r2SCAN run on Fe2Ni9Rh (P4/mmm) finished: magnetization = 1.24 T, spin polarization at E_F = -67 %
r²SCAN+rVV10 run on Cl2EuH6N2 (C2/m) finished: magnetization = 0.49 T
r2SCAN run on Pt6RhZn (P4/mmm) finished: magnetization = 0.26 T, spin polarization at E_F = -10 %
r2SCAN run on H7Mg3V (P63/mmc) finished: magnetization = 0.22 T, spin polarization at E_F = -100 %
r2SCAN run on AlCrRuV (F-43m) finished: magnetization = 0.43 T, spin polarization at E_F = -99 %
r2SCAN run on ZrAgAl (Imma) finished: magnetization = 0.24 T, spin polarization at E_F = -3 %
r²SCAN+U run on F8InPu2 (Cm) finished: magnetization = 0.60 T, spin polarization at E_F = 100 %
r2SCAN run on C2CuInTi4 (P-6m2) finished: magnetization = 0.078 T, spin polarization at E_F = -8 %